Simulation summary

Formula  Case  Theory  Remark  Result
H/Si(110) surface, H-covered everywhere but the reaction site  reaction SiH3* + H* → SiH2* + H2(g) (elimination from an adsorbed fragment; the group's H leaves with the other site's H) at two bonded surface atoms (Si-SiH3 and Si-H), 1.25 nm² supercell  transition-state theory on rev-vdW-DF2//r²SCAN+rVV10  not checked against measurements  log10 of the rate constant of crossing the barrier in s⁻¹ (400 °C) -4.7; log10 of the rate constant of crossing the barrier in s⁻¹ (600 °C) -0.7; log10 of the rate constant of crossing the barrier in s⁻¹ (800 °C) 1.8; log10 of the rate constant of crossing the barrier in s⁻¹ (1000 °C) 3.6
clean Si(001)-2×1, with its top two layers of Ge  reaction PH3(g) → PH2* + H* (dissociative adsorption) at the two atoms of one dimer (bare Ge and bare Ge), 2.36 nm² cell  transition-state theory on rev-vdW-DF2//r²SCAN+rVV10  r2SCAN+rVV10 missed its lab check on barriers  log10 of the rate constant of crossing the barrier in s⁻¹ (from the adsorbed state, 800 °C) 8.2; log10 of the rate constant of crossing the barrier in s⁻¹ (from the adsorbed state, 1000 °C) 8.8
hydroxylated α-cristobalite SiO2(101) with 4.9 single silanols per nm²  reaction O-Hf(C5H5)(NMe2)2* + H2O2 → O-Hf(C5H5)(NMe2)(OOH)* + HNMe2 (co-reactant's ligand exchange; following O-H* + HfCp(NMe2)3 → O-Hf(C5H5)(NMe2)2* + HNMe2; the grafted Hf is bonded to one O of the surface), 1.63 nm² supercell  transition-state theory on rev-vdW-DF2//r²SCAN+rVV10  r2SCAN+rVV10 missed its lab check on barriers; a barrierless path may exist  log10 of the rate constant of crossing the barrier in s⁻¹ (from the adsorbed state, 300 °C) 9.4; log10 of the rate constant of crossing the barrier in s⁻¹ (from the adsorbed state, 400 °C) 9.8